triclinic Mn6O30Si11V in P1 / r²SCAN+U (remark: the magnetic order is undecided) / net moment: 0.23 μB/atom
tetragonal As5Fe4Na5O24Se in I-4c2 / r²SCAN+rVV10 / net moment: 0.00 μB/atom
tetragonal AuBiCl4 in P4122 / DFT-r2SCAN / net moment: 0.00 μB/atom
monoclinic C15GeSi14 in Cm / r²SCAN+rVV10 / net moment: 0.00 μB/atom
Ge3O5(OH)2 in C2 / r²SCAN+rVV10 / net moment: 0.00 μB/atom
tetragonal InKTe2 in I4/mcm / r²SCAN+rVV10 / net moment: 0.00 μB/atom
triclinic Cl4H2K6O12Pt2S3Se in P1 / DFT-r2SCAN / net moment: 0.00 μB/atom
tetragonal NiRhSb2Y2 in I-42d / DFT-r2SCAN / net moment: 0.00 μB/atom
orthorhombic BiLi7S2 in Pnma / r²SCAN+rVV10 / net moment: 0.00 μB/atom
orthorhombic BaCu2GeS2Se2 in Ama2 / DFT-r2SCAN / net moment: 0.00 μB/atom
Ni8Be8H in P4/mmm / DFT-r2SCAN / net moment: 0.00 μB/atom
hexagonal B3Os2 in P63/mmc / DFT-r2SCAN / net moment: 0.00 μB/atom
rhombohedral LuSe in R3m / DFT-r2SCAN / net moment: 0.00 μB/atom
tetragonal CH4 in I-42m / r²SCAN+rVV10 / net moment: 0.00 μB/atom
monoclinic Ga5LiNi6O16 in C2 / DFT-r2SCAN / net moment: 0.00 μB/atom
triclinic CrO48Ti23 in P1 / DFT-r2SCAN (remark: the magnetic order is undecided) / net moment: 0.03 μB/atom
tetragonal Nb4SbSi2Ti in I4/mcm / DFT-r2SCAN / net moment: 0.00 μB/atom
cubic IrPS in P213 / r²SCAN+rVV10 / net moment: 0.00 μB/atom
SrLu2HfS6 in C2/m / r²SCAN+rVV10 / net moment: 0.00 μB/atom
hexagonal AsCdRb in P63/mmc / DFT-r2SCAN / net moment: 0.00 μB/atom
rhombohedral IrRbSe2 in R-3m / r²SCAN+rVV10 / net moment: 0.00 μB/atom
hexagonal CaPd6Rh in P63/mmc / DFT-r2SCAN / net moment: 0.28 μB/atom
orthorhombic F2Ge in P212121 / r²SCAN+D4 / net moment: 0.00 μB/atom
CsNb8O14 in C2/m / DFT-r2SCAN / net moment: 0.00 μB/atom
tetragonal Ir3Ni in I4/mmm / DFT-r2SCAN / net moment: 0.32 μB/atom
trigonal In2Mn2N8Sc3Ti4 in P-3m1 / DFT-r2SCAN / net moment: 0.00 μB/atom
monoclinic H2MoN4Os in Pm / r²SCAN+rVV10 / net moment: 0.00 μB/atom
trigonal Cu2Mg8S9 in P-31m / r²SCAN+rVV10 / net moment: 0.00 μB/atom
RbAc6P5Te2 in P63/mmc / DFT-HSE06 / net moment: 0.00 μB/atom
cubic Ag3NbS4 in P-43n / r²SCAN+rVV10 / net moment: 0.00 μB/atom
orthorhombic MnTe3Zn2 in Cmc21 / DFT-r2SCAN / net moment: 0.00 μB/atom
hexagonal AlSiSr in P-6m2 / DFT-r2SCAN / net moment: 0.00 μB/atom